DFT results

Calculations on Y5Mg8Cu5 intermetallic (No. 51) with r2SCAN (remark: metallic, and in good metals electrons carry most of the heat) yield a bulk over shear modulus of 2.30, a longitudinal sound speed of 4.73 km/s, a transverse sound speed of 2.48 km/s, a mean sound speed of 2.77 km/s, a Debye temperature of 296 K and a minimum lattice thermal conductivity of 0.70 W/(m K).
Calculations on Sr2Mg intermetallic (No. 139) with r2SCAN (remark: metallic, and in good metals electrons carry most of the heat) yield a bulk over shear modulus of 1.54, a longitudinal sound speed of 3.45 km/s, a transverse sound speed of 2.04 km/s, a mean sound speed of 2.26 km/s, a Debye temperature of 191 K and a minimum lattice thermal conductivity of 0.34 W/(m K).